Simulation summary

At the DFT-PBEsol level, AgCuClBr (P3m1) shows an E_form of -0.38 eV per atom.